Simulation summary

crystal	space group	system	functional	change of the net moment by a vacancy [μB]
SnB₂O₅	C2, monoclinic	neutral V_O	r2SCAN	0.00
NaCuSe	P4/nmm	neutral Se vacancy	r2SCAN	0.00
TaNbW2S8	Pmm2	neutral S vacancy	r²SCAN+rVV10	0.00
CuScSe2	C2/m	neutral Se vacancy	r2SCAN	0.00
LiAl3O(BO4)(BO3)	P21/m	neutral B vacancy	r2SCAN	3
K₂CdThO₄	P2/m, monoclinic	neutral V_Cd	r2SCAN	2